DFT results

DFT-HSE06 gives a Ru2CuAl3(100) slab [P4/nmm] (6.3 Å film) an electron work function of 4.85 eV. DFT-PBEsol predicts that Cs3Ag3AsP [R3m] has a formation energy per atom of -0.33 eV/atom. DFT-PBEsol predicts that a NaO3(010) slab [Imm2] (16.2 Å film) has an electron work function of 5.38 eV. DFT-PBEsol gives ZnAl2SeTe3 [P1] a Hill shear modulus of 21.37 GPa, a polycrystalline Young's modulus (Hill) of 53.38 GPa, a ν_VRH of 0.249, a longitudinal wave speed c_L in a polycrystal of 3.630 km s⁻¹, a speed of sound (shear waves, polycrystal) of 2.098 km s⁻¹ and a Debye temperature from elastic constants of 227.3 K. PBE0-1/3 gives a Cl-on-S substitution (site 3 of 5) in Zr2Sn3S5Se5 [P3m1] (1 in 15) a calculated E_gap (HOMO-LUMO) of 0.000 eV. HISS gives ZrAg4 [Immm] a calculated band-gap energy of 0.00 eV. DFT-PBEsol gives a dittmarite-type KH2MnPO5(100) slab (8.5 Å film) (remark: not the ground state) a largest on-site spin moment of 3.965 μB. DFT-HSE06 predicts that Mg5VO6 [C2/m] has a calculated band-gap energy of 3.04 eV. DFT-PBEsol predicts that BaAg2SnSe2STe [P1] has a V/N of 27.8 Å³ per atom. r²SCAN+D3(BJ) predicts that a Cl-on-S substitution (site 1 of 3) in HfSn3S4Se4 [P1] (1 in 12) has a unit-cell parameter a of 6.524 Å, a b lattice parameter of 7.204 Å, a c-axis length of 7.186 Å, a mean dopant–neighbour distance over the 3 closest atoms of 2.807 Å and a ΔV_atom/V_atom of 1.140 %. r²SCAN+D3(BJ)-ATM+SOC predicts that W2S3Te [P2/m] has a hole effective mass m_h* harmonically averaged over directions of 0.797 m0. r²SCAN+SOC predicts that an Au6AgSn8(11-20) slab [R-3] (8.1 Å film) (remark: doubtful: it includes the strain energy of another functional's geometry) has an E_surf of 0.56 J m⁻². r²SCAN+SOC predicts that the (11-20) surface of Ta2AlC MAX phase [P63/mmc] (7.7 Å film) (remark: doubtful: it includes the strain energy of another functional's geometry) has an E_surf of 2.97 J m⁻². DFT-r2SCAN predicts that a Cu-on-Ga substitution in Y2GaSi2 [P4/mbm] (1 in 6) has an electronic DOS in a window of about ±0.4 eV centered on the Fermi energy of 0.329 states/eV per atom. DFT-PBEsol gives Al5S6 [C2/m] a formation energy per atom of -0.85 eV/atom. DFT-PBEsol gives a CsCl-type DyCd(110) slab (5.3 Å film) (remark: doubtful) an electronic DOS in a window of about ±0.2 eV centered on the Fermi energy of 4.406 states/eV per atom.